Stillinger-Weber (force field) run on Cd3HgSSe3 in #156 finished: minimum optical phonon frequency ω_min at the Γ point (imaginary modes negative) = 43.62 cm^-1
rigid-ion Morse (force field) run on Mg2Sc2O5 in #194, uniaxial strain ∥ [1-100]: -3% finished: E_strained − E_unstrained = 3.362 meV atom⁻¹, stress along the uniaxial loading direction (positive for tension) = -2.738 GPa
RPA@r²SCAN run on CaLiAs in #187 (remark: doubtful: it includes the strain energy of another functional's geometry) finished: enthalpy of formation = -1.0 eV/atom
rVV10 run on CH7Al3O in #2 (remark: without LO-TO splitting) finished: highest optical phonon frequency at Γ = 2069 cm^-1